PBEsol gives the (221) face of BaTaO3 in Pm-3m, No. 221 a γ_surf of 1.43 J m⁻².

r2SCAN gives Ti5W3In2 in R-3m, No. 166 a cell volume per atom of 16.9 Å3/atom.

r2SCAN gives Fe2Ni2Ir in Cmcm, No. 63 a ρ of 11.62 g/cm3, an energy above the convex hull of competing phases of 49 meV per atom, a cohesive energy of 5.26 eV/atom and a DOS(EF) of 0.41 per eV per atom.

r2SCAN+U gives CuZnV2O6 in P-1 a ΔHf of -1.95 eV/atom.